Computed values

Crystal, System, Functional, N Bader charge (ground state) [e], "Bader charge on N in the core-hole state, including the charge of the hole [e]", Bader electrons gained by the adsorbate upon core-hole creation (overestimates the charge transfer)
"hydroxylated monoclinic HfO2(-111), with 2.3 terminal OH and 2.3 bridging OH per nm²", "N atom (bonded to H, and to O and 2 Hf of the surface) of intact adsorbed NH, coverage 0.76 per nm²", r2SCAN on r2SCAN+rVV10 geometries, -0.78, -0.77, 0.72